Compound & Symmetry & Case & Method & Result & experimental value \\
\hline
Li$_2$MgSc$_4$Ge$_2$Si$_6$O$_{24}$ & P$\bar{1}$ & temperature: 300 & Boltzmann equation in the hybrid HSE06 & orientationally averaged κ$_{ph}$ at T = 300 K from the BTE with HSE06 force constants 3.71 W/(m K); mean fractional phonon linewidth ⟨Γ/ω⟩ at T = 300 K from HSE06 2.4 %; relative coherence contribution to the lattice thermal conductivity at 300 K (BTE, HSE06) 19.15 % & - \\
MgZn$_2$O$_3$ & P6$_3$mc & temperature: 300 & Boltzmann equation in the hybrid HSE06 & orientationally averaged κ$_{ph}$ at T = 300 K from the BTE with HSE06 force constants 39.49 W/(m K); lattice thermal conductivity along the least conductive direction at 300 K (BTE, HSE06) 28.70 W/(m K); ratio of maximum to minimum directional lattice thermal conductivity at 300 K from the Boltzmann transport equation with HSE06 1.56; HSE06-BTE average phonon linewidth normalized by frequency at 300 K 0.86 %; relative coherence contribution to the lattice thermal conductivity at 300 K (BTE, HSE06) 0.47 % & - \\
alumina & Pnma & temperature: 300, grain: 20 & Boltzmann equation in the hybrid HSE06 & orientationally averaged κ$_{ph}$ at T = 300 K from the BTE with HSE06 force constants 31.55 W/(m K); lattice thermal conductivity along the least conductive direction at 300 K (BTE, HSE06) 21.83 W/(m K); ratio of maximum to minimum directional lattice thermal conductivity at 300 K from the Boltzmann transport equation with HSE06 2.02; HSE06-BTE average phonon linewidth normalized by frequency at 300 K 0.74 %; relative coherence contribution to the lattice thermal conductivity at 300 K (BTE, HSE06) 1.95 %; directionally averaged HSE06 κ$_L$ at 300 K with 20 nm grains 11.2 W/(m K) & Al2O3 (α, R-3c): thermal conductivity = 36 W/(m K) (298 K, dense) \\
MgTiN$_2$ & I$\bar{4}$2d & temperature: 300 & Boltzmann equation in the hybrid HSE06 & orientationally averaged κ$_{ph}$ at T = 300 K from the BTE with HSE06 force constants 58.79 W/(m K); lowest principal lattice thermal conductivity κ$_{lat}$ at T = 300 K with the HSE06 hybrid functional 56.0 W/(m K); ratio of maximum to minimum directional lattice thermal conductivity at 300 K from the Boltzmann transport equation with HSE06 1.15; HSE06-BTE average phonon linewidth normalized by frequency at 300 K 0.40 %; relative coherence contribution to the lattice thermal conductivity at 300 K (BTE, HSE06) 0.93 % & - \\
GaAl$_2$N$_3$ & Cmc2$_1$ & temperature: 300, grain: 20 & Boltzmann equation in the hybrid HSE06 & orientationally averaged κ$_{ph}$ at T = 300 K from the BTE with HSE06 force constants 111.21 W/(m K); lattice thermal conductivity along the least conductive direction at 300 K (BTE, HSE06) 105.14 W/(m K); ratio of maximum to minimum directional lattice thermal conductivity at 300 K from the Boltzmann transport equation with HSE06 1.14; HSE06-BTE average phonon linewidth normalized by frequency at 300 K 0.28 %; relative coherence contribution to the lattice thermal conductivity at 300 K (BTE, HSE06) 0.17 %; directionally averaged HSE06 κ$_L$ at 300 K with 20 nm grains 12.0 W/(m K) & - \\
stannite copper zinc germanium sulfide & I$\bar{4}$2m & temperature: 300 & Boltzmann equation in the hybrid HSE06 & orientationally averaged κ$_{ph}$ at T = 300 K from the BTE with HSE06 force constants 8.08 W/(m K); lattice thermal conductivity along the least conductive direction at 300 K (BTE, HSE06) 7.40 W/(m K); ratio of maximum to minimum directional lattice thermal conductivity at 300 K from the Boltzmann transport equation with HSE06 1.14; HSE06-BTE average phonon linewidth normalized by frequency at 300 K 2.93 %; relative coherence contribution to the lattice thermal conductivity at 300 K (BTE, HSE06) 1.98 % & - \\
CdGa2GeAs4 & I-42m & temperature: 300 & Boltzmann equation in the hybrid HSE06 & orientationally averaged κ$_{ph}$ at T = 300 K from the BTE with HSE06 force constants 13.99 W/(m K); lattice thermal conductivity along the least conductive direction at 300 K (BTE, HSE06) 13.41 W/(m K); ratio of maximum to minimum directional lattice thermal conductivity at 300 K from the Boltzmann transport equation with HSE06 1.06; HSE06-BTE average phonon linewidth normalized by frequency at 300 K 0.77 %; relative coherence contribution to the lattice thermal conductivity at 300 K (BTE, HSE06) 0.83 % & - \\